Calculated properties

fluorite-type CoSi$_2$(1 1 1) slab, 9.2 Å thick; PBEsol (remark: doubtful: it includes the strain energy of another functional's geometry); surface energy: 1.75 J/m²
body-centered cubic Au(1 1 0) slab, 9.2 Å thick; PBEsol; surface energy: 1.09 J/m²; vs experiment: Au (fcc, Fm-3m): mean surface energy 1.4 J/m² (solid surface tension)
Ca2 Cd1 Pd1(0 1 0) slab [Amm2], 4.2 Å thick; revPBE (remark: doubtful: it includes the strain energy of another functional's geometry); surface energy: 0.49 J/m²
InBi [P4/nmm], (100) surface, 12.2 Å film; PBE (remark: doubtful: it includes the strain energy of another functional's geometry); surface energy: 0.35 J/m²
Fe2Ni [I4/mmm], (110) surface, 8.8 Å film; PBE; surface energy: 2.34 J/m²
TaNb2C3 [I4/mmm], (001) surface, 6.7 Å film; PBEsol (remark: doubtful: it includes the strain energy of another functional's geometry); surface energy: 1.80 J/m²
Hg1 Mg1 Se1 Te1(11-20) slab [P3m1], 6.7 Å thick; revTPSS (remark: doubtful: it includes the strain energy of another functional's geometry); surface energy: 0.20 J/m²
rock-salt KCl(0 0 1) slab [Fm-3m], 12.5 Å thick; PET-OMat-S (machine-learned potential); surface energy: 0.12 J/m²; vs experiment: surface energy 0.11 J/m² ((001) face, extrapolated to 0 K, cleavage or contact angle)